First-principles data

crystal, space group, case, method, remark, result
Si32P4O74 model of phosphosilicate glass with one phosphorus atom per eight silicon atoms, -, "one CO molecule, lowest-energy solute site in one amorphous cell, centred 3.19 Å from the nearest atom of the solute-free host, minimum solute–host separation r(C–O) = 3.13 Å", rev-vdW-DF2 on r²SCAN+rVV10 geometries, not checked against measurements; the glass is a bond-switching model, "solution energy (from the free gas, negative if bound) -0.31 eV"
an extra Au atom in amorphous TaC, -, "relaxed from the largest voids, mean over sites", PBEsol on r²SCAN geometries, not checked against measurements; a learned potential made the glass; the glass settled further at some sites, solution energy (against bulk Au) 0.26 eV
amorphous sp²-bonded BN, -, "one H2 molecule, at one cell's lowest site, centred 3.05 Å from the nearest atom of the undisturbed glass, closest contact H to B 2.97 Å", rev-vdW-DF2 on r²SCAN+rVV10 geometries, "not checked against measurements; the glass is a bond-switching model; for the intact gas, which may also react with the glass", "solution energy (from the free gas, negative if bound) -0.18 eV"
NiAl, "Pm-3m, no. 221", substitutional Ta impurity at the Al site, r2SCAN, not checked against measurements, solution energy (against bulk Ta and bulk Al) 1.38 eV
NiSi, "Pnma, no. 62", "P at an interstitial site, most stable site, P takes a site of Ni and pushes that atom out, P next to 3 Ni and 4 Si, host Ni displaced off the lattice sites, P taken from P2 gas", RPBE on rescaled r²SCAN geometries, not checked against measurements, solution energy (without zero-point energy) 1.87 eV; solution energy (with zero-point energy from r2SCAN) 1.91 eV
hydrogenated amorphous silicon-carbon alloy (a-SiC:H) with 42 at.% H (model composition Si40C44H60), -, "one H2O molecule, deepest energy well in a single cell, centered 2.45 Å from the closest atom of the undisturbed matrix, with a closest H–H contact of 1.74 Å", r²SCAN+rVV10, not checked against measurements; the glass is a bond-switching model, "solution energy (from the free gas, negative if bound) -0.42 eV; zero-point correction to the solution energy 0.08 eV"
CuAl2, "I4/mcm, no. 140", "substitutional W impurity at the Cu site, element-rich limits at μ_i = μ_i(pure element) or where a vacancy formation energy reaches zero, other compounds neglected", PBEsol on r²SCAN geometries, not checked against measurements, "solution energy (Cu-rich, W from bulk W) 1.78 eV; solution energy (Al-rich, W from bulk W) 1.26 eV"
Al3Sc, Pm-3m, Co on Al's site, RPBE on r²SCAN geometries, not checked against measurements, solution energy (against bulk Co and bulk Al) 0.04 eV
Ga2O3 in the amorphous state, -, "one H2O molecule, lowest-energy solute site in one amorphous cell, centred 2.24 Å from the nearest atom of the solute-free host, minimum solute–host separation r(H–O) = 1.45 Å", r²SCAN on r²SCAN+rVV10 geometries, "not checked against measurements; a learned potential made the glass; bonds of the glass change; for the intact gas, which may also react with the glass; a lower site may be missing", "solution energy (from the free gas, negative if bound) -0.23 eV"
hydrogenated a-SiCN containing 39 atom % H (Si36N22C28H54 supercell), -, "one H2 molecule, deepest energy well in a single cell, centered 2.61 Å from the closest atom of the undisturbed matrix, with a closest H–H contact of 2.62 Å", r²SCAN+rVV10, not checked against measurements; the glass is a bond-switching model, "solution energy (from the free gas, negative if bound) -0.10 eV; zero-point correction to the solution energy 0.04 eV"
one excess Ga atom in hydrogenated a-SiN at 20 at.% H, -, "defect charge +2, E_F at mid-gap, mean over cells (lowest-energy site in each)", PBEsol on r²SCAN geometries, not checked against measurements; the glass is a bond-switching model; charge or spin leaves the guest in some cells; the guest binds to a flaw of the glass in some cells, solution energy (against bulk Ga) 3.03 eV; solution energy (against a free Ga atom) -0.04 eV
Al2O3 in the amorphous state, -, "one N2 molecule, lowest-energy solute site in one amorphous cell, centred 2.35 Å from the nearest atom of the solute-free host, minimum solute–host separation r(N–Al) = 2.20 Å", rev-vdW-DF2 on r²SCAN+rVV10 geometries, "not checked against measurements; a learned potential made the glass; for the intact gas, which may also react with the glass", "solution energy (from the free gas, negative if bound) 1.42 eV"